Q: What does DFT-r2SCAN give for MgP$_{8}$N$_{14}$ (space group Cmcm)?
A: The nearest neighbours (P–N) is 1.55 Å and the nearest neighbours (Mg–N) is 2.25 Å.

Q: What does r2SCAN+rVV10 give for C$_{6}$H$_{8}$N$_{12}$Zn (space group P$\bar{1}$)?
A: The nearest neighbours (C–H) is 1.08 Å, the nearest neighbours (N–N) is 1.15 Å, the nearest neighbours (C–N) is 1.32 Å and the nearest neighbours (Zn–N) is 1.99 Å.

Q: What does r2SCAN+rVV10 give for PaLiKTe$_{3}$ (space group Cmcm)?
A: The nearest neighbours (Li–Te) is 2.73 Å, the nearest neighbours (Pa–Te) is 3.10 Å and the nearest neighbours (K–Te) is 3.52 Å.

Q: What does r2SCAN+U give for Mn$_{4}$Zn$_{3}$YO$_{12}$ (space group Im$\bar{3}$)?
A: The nearest neighbours (Mn–O) is 1.92 Å, the nearest neighbours (Zn–O) is 2.01 Å and the nearest neighbours (Y–O) is 2.54 Å.